Simulation summary

compound; space group; theory; result
Cs3KNa2Bi2; P3m1; r²SCAN+rVV10; average volume per atom 45 Å3/atom
Ti₂IrAu₂ intermetallic; Cmmm, No. 65; r2SCAN; "Ti–Ir nearest-neighbor distance 2.69 Å; Ti–Au nearest-neighbor distance 2.84 Å"
CsTlMnBr₄ (cesium thallium manganese bromide); P2₁/m, No. 11; r²SCAN+U+rVV10; "electron effective mass at 2° from the a axis 0.71 mₑ; m_e* along b 0.78 mₑ; effective mass of electrons at an angle of 2° to the normal of the ab plane 6.0 mₑ"
Nb₂MoIn intermetallic; P4/mmm, No. 123; r2SCAN; "number of 5p electrons per indium atom in filled states 2.3; mean energy of the filled indium 5p states measured from the Fermi level -3.05 eV"
MgPt₇Sb₂P₂; I4/mmm, No. 139; r2SCAN; "elastic tensor component C11 225 GPa; elastic tensor component C12 140 GPa; elastic tensor component C13 101 GPa; elastic tensor component C33 262 GPa; elastic tensor component C44 41.3 GPa; elastic tensor component C66 106 GPa"
BaGaAs₂ (barium gallium arsenide); C2/c, No. 15; r²SCAN+rVV10; "normalized first moment of the occupied As 4s projected density of states about the VBM -10.13 eV; number of 4p electrons per arsenic atom in filled states 4.0; normalized first moment of the occupied As 4p projected density of states about the VBM -2.14 eV"
Ba₂TmCu₃O₆ (barium thulium copper oxide); P4/mmm, No. 123; r²SCAN+U; average volume per atom 15 Å3/atom
Sr2Rh4SnGe3; P-4m2; r2SCAN; "real permittivity ε′ at 633 nm -6.4; absorptive part ε_2 of the complex permittivity for 633 nm light 12"